{"formula": "reactant-complex minimum on the gas-phase potential energy surface for the oxidative addition MoI4 + H2O → MoH(OH)I4", "case": "triplet spin state", "xc": "r²SCAN-D4//ωB97X-D3(BJ)", "remark": "not checked against measurements", "ΔH(298 K) relative to separated reactants [kJ/mol]": -41.7}
{"formula": "additional phosphorus atom in the amorphous Ti47N33O20 matrix", "case": "largest-void insertion with ionic relaxation, mean of the per-site values", "xc": "r²SCAN", "remark": "not checked against measurements; a learned potential made the glass; the glass settled further at some sites", "incorporation energy with respect to bulk P [eV]": -0.25}
{"formula": "Si on Hf's site near the interface of orthorhombic Hf0.5Zr0.5O2(100) on amorphous SiO2", "case": "4.5 Å into the orthorhombic Hf0.5Zr0.5O2 from interface 1, at a site bonded to 7 O", "xc": "HSE06", "remark": "one site in one model; this method missed its lab check", "spacing of the (q/q−1) and (q+1/q) charge transition levels, U_eff = ε(q/q−1) − ε(q+1/q), at q = -1 [eV]": -0.34}
{"formula": "pristine In0.5Ga0.5As(110)", "case": "etch step COF2(g) → COF (on 1 As) + F (on 1 In) (COF2 breaking its C-F bond), periodic slab with a lateral area of 1.46 nm²", "xc": "RPBE//r²SCAN+rVV10", "remark": "not checked against measurements; the alloy is an ordered stand-in; the path starts from an adduct; the saddle covers only a later part of the step; the saddle covers only part of the step", "ΔE‡_rev [eV]": 0.51}
{"formula": "surface reaction RhF4(ads) → RhF3(ads) + F(ads) on Al/Rh-terminated RhAl(110) initially covered with 7.9 C adatoms per nm²", "case": "simulation cell of 1.01 nm² in the surface plane", "xc": "RPBE//rev-vdW-DF2", "remark": "this method puts whole depositions too far uphill; the surface itself rearranges; the layer rearranges into a lower form than its reference; a bond is so stretched that an adsorbate may be little more than its pieces; an adsorbed state may be short-lived; the layer rearranges into a higher form than its reference, and a lower one may exist; the layer has a lower arrangement that the search missed; may include a further rebuilding of the surface; the layer is metastable", "ΔE_rxn (species adsorbed separately) [eV]": -2.25}
{"formula": "H-covered Si(001)-2×1", "case": "reaction GeH3SiH3(g) + H* → GeH3* + SiH4(g) (exchange with a surface group; the molecule's Ge atom gives one of its own H atoms to the leaving group, and takes the surface's) at a surface Si atom, 2.36 nm² cell", "xc": "r²SCAN+rVV10", "change in zero-point energy from the adsorbed initial state to the transition state [eV]": -0.07, "ZPE(TS) − ZPE(separated reactants) [eV]": -0.04, "ZPE correction to E_ads (before reaction) [eV]": 0.03, "zero-point contribution to the reaction energy, with reactants and products each at infinite separation [eV]": -0.02}
{"formula": "formation of CH2CH2OH* and H* from CH3CH2OH* on the Rh(111) slab with Cp preadsorbed at a surface density of 1.9 nm⁻²", "case": "simulation cell of 1.57 nm² in the surface plane", "xc": "RPBE//rev-vdW-DF2", "remark": "it binds differently on the clean surface; the clean surface's cell may differ in width", "ΔΔE_TS (covered − clean, each vs. gas phase) [eV]": 0.33}
{"formula": "zinc-blende SiGe", "sg": "F-43m", "case": "Hg on Si's site, an ordered alloy, charge +1, spin 3/2, about Td symmetry, nucleus: Ge with 3 Si at 2.38 Å and 1 Hg at 2.59 Å, 2.59 Å from the atom with the most spin, mean of 4 alike", "xc": "HSE06", "remark": "the ground state is unsure; probably depends on the cell's size; sensitive to the k-mesh; the isotropic part lacks core polarization", "a_iso(⁷³Ge) [MHz]": -4.52, "b(⁷³Ge) (hyperfine tensor with A∥ = a + 2b) [MHz]": -4.40}
{"formula": "CH4 adsorbed on hydroxylated α-Al2O3(1-102), with 4.1 terminal OH and 4.1 bridging OH per nm²", "case": "non-dissociative adsorption, θ = 0.82 nm⁻²", "xc": "r²SCAN+rVV10", "remark": "not checked against measurements", "binding energy to the surface (negative if bound) [eV]": -0.22}
{"formula": "dangling bond on an In atom bonded to two As and one O, close to the interface of In-terminated InAs(001) with HfO2", "case": "0.3 Å into the InAs from interface 1, the upper cation-terminated (001) face of InAs against HfO2, total charge 0, reaction: In• + NH3 → In-NH2 + H", "xc": "LC-ωPBE", "remark": "one path at one site in one model; the released atom ends up bonded, not free; not checked against measurements", "activation energy for the reverse reaction, E_a,r [eV]": 0.95}
{"formula": "gas-phase dissociative ionization e⁻ + BMe2(Me-amd) → BMe(Me-amd)⁺ + CH3 + 2 e⁻", "case": "Me-amd: N,N'-dimethylacetamidinato", "xc": "ωB97M-V//ωB97X-D3(BJ)", "remark": "not checked against measurements", "thermochemical threshold at 0 K [eV]": 8.44}
{"formula": "Ti", "sg": "P63/mmc, no. 194", "case": "Co substituting for Ti at the I2 intrinsic stacking fault on (0001)", "xc": "r²SCAN", "remark": "not checked against measurements; a lower structure may be missing; this method probably overstates the magnetism", "segregation energy at the site closest to the fault plane (negative = bound) [eV]": -0.218}
{"formula": "NH2* → NH* + H* on Ru(10-15) at a NH precoverage of 8.9 nm⁻²", "case": "simulation cell of 1.35 nm² in the surface plane", "xc": "r²SCAN+rVV10//rev-vdW-DF2", "remark": "the same calculation in rev-vdW-DF2 missed its lab check on clean surfaces' barriers", "reaction barrier measured from the adsorbed reactant [eV]": 1.64, "ΔΔE_TS (covered − clean, each vs. gas phase) [eV]": 1.03}
{"formula": "Ir(C2H4)2(acac) adsorbed on Ir(111) precovered with 2.5 acac per nm²", "case": "1.61 nm² cell, acac: acetylacetonate", "xc": "RPBE//rev-vdW-DF2", "remark": "the same calculation in rev-vdW-DF2 missed its lab check on clean surfaces; it may split as it lands; it binds differently on the clean surface", "shift in adsorption energy vs. the clean surface (positive if weaker) [eV]": 0.20}
{"formula": "cubic BN (F-43m) with C on 6.25% of the N sites (5.3×10²¹ cm⁻³)", "case": "periodic array of neutral dopants, at the undoped r2SCAN lattice, no spin-orbit coupling", "xc": "HSE06 on r²SCAN geometries", "remark": "not checked against measurements", "valence-band shift ΔE_v relative to the undoped crystal, aligned at the host cores [eV]": 0.747, "spectral weight retained by the valence band edge [%]": 84, "fraction of the valence band edge state on carbon [%]": 15, "CBM shift upon doping, with host-core alignment [eV]": 0.230, "CBM spectral weight [%]": 99, "C-projected weight of the conduction-band edge [%]": 2.1}
{"formula": "amorphous SiO2 with a surface OH density of 4.1 nm⁻²", "case": "etch step (*O)2SiF2 + H(g) → (*O)SiHF2 + *O• (H• breaking the Si-O back bond, from the Si side; once the site has reacted with 1 HF), initial bond lengths of one Si at the site: Si–F 1.57, 1.58 Å and Si–O 1.60, 1.61 Å, 1.61 Å bond cleaved, 1.45 nm² cell", "xc": "transition-state theory on r²SCAN+rVV10", "remark": "this method missed its lab check on barriers; a lower path may exist; one patch of a glass that a learned potential made; one site of one small amorphous model; semilocal DFT tends to lower or remove radicals' barriers; the saddle may be that of another motion; the surface is metastable, as it has a lower form", "log10 of the forward rate per vacant site (s⁻¹) from the gas at a reactant partial pressure of 1 Torr and 25 °C": -33.7, "log10 of the forward rate per vacant site (s⁻¹) from the gas at a reactant partial pressure of 1 Torr and 250 °C": -17.1, "log10 of the forward rate per vacant site (s⁻¹) from the gas at a reactant partial pressure of 1 Torr and 600 °C": -8.3}
{"formula": "Si-Si bond breaking in SiH-Si by OH⁻/N(CH3)4⁺ in water, corner site, ten-atom Si cage with H termination, (111)-face cluster model", "case": "3 additional explicit water molecules, 1 M preassociated etchant, associative pathway", "xc": "LC-ωPBE-D3(BJ)/SMD//B3LYP-D4", "remark": "this method missed its lab check", "ΔG‡(25 °C, largest rise from reactants or any earlier minimum) [kJ/mol]": 64.2, "log10 of the reaction rate per bond in 1/s from the Eyring equation at 25 °C with the preassociated etchant complex at 1 M": 1.5}
{"formula": "Al(CH3)3 adsorbate on the CoAl(110) slab with mixed Al–Co termination and a pre-existing adlayer of 3.3 PF3 units per nm²", "case": "simulation cell of 0.91 nm² in the surface plane", "xc": "optB88-vdW//rev-vdW-DF2", "remark": "the same calculation in rev-vdW-DF2 missed its lab check on clean surfaces; it may split as it lands; an adsorbed state may be short-lived", "shift in adsorption energy vs. the clean surface (positive if weaker) [eV]": 0.39}
{"formula": "bare m-WO3(001)", "case": "reaction HfCl4 → HfCl3* + Cl* (dissociative adsorption), 1.08 nm² slab cell", "xc": "r²SCAN+rVV10", "product-state bond length of the newly formed Hf–O bond [angstrom]": 2.04, "product-state bond length of the newly formed Cl–W bond [angstrom]": 2.39}
{"formula": "AlHBr2* on Al-terminated D0₂₃ (tI16) ZrAl3(110)", "xc": "rev-vdW-DF2", "adsorption zero-point energy difference, adsorbed minus free state [eV]": 0.02, "net QTAIM charge on the adsorbate [e]": -1.25, "work function change upon adsorption at one adsorbate per 1.47 nm² [eV]": 0.26, "harmonic ν_max of the adsorbate [cm-1]": 1297}
{"formula": "indium zinc oxide (amorphous, 2 In per 1 Zn)", "case": "O atom (bonded to 2 In and 1 Zn at 1.98 to 2.15 Å), quenched structure 4, no defects", "xc": "HSE06 on r²SCAN geometries", "remark": "such values missed their lab check; a learned potential made the glass", "¹⁷O quadrupole coupling C_Q (eQV_zz/h) [MHz]": 4.13}
{"formula": "gas-phase reaction Sb(CF3)3 → Sb(CF3)2 + CF3", "xc": "a collision-limit estimate on PBE0-D3(BJ)", "remark": "not checked against measurements", "log10 of the upper limit to the high-pressure-limit rate constant (s⁻¹) at 300 °C": 0.5}
{"formula": "bare tetragonal W2N(001), of the β-Mo2N type", "case": "ordered monolayer of the amine C18H39N (R-NH2 → RNH2*, R = octadecyl), areal density 3.64 nm⁻², 2-molecule supercell", "xc": "rev-vdW-DF2", "remark": "not checked against measurements", "work function of the bare surface [eV]": 4.23}
{"formula": "the fourth transition state in the aqueous cleavage of the Si-N bond of Si(NH2)2(OH)-NHSiH3 (a cluster model of silicon nitride) by HF2⁻", "case": "1 further explicit water, etchant at 1 mol/L, associative path; at this point: Si-N breaks", "xc": "ωB97M-V/SMD//B3LYP-D4", "WBI of the Si–N bond to the leaving group": 0.22, "IAO charge on the central Si atom [e]": 1.80, "IAO partial charge of the leaving nitrogen atom [e]": -0.97}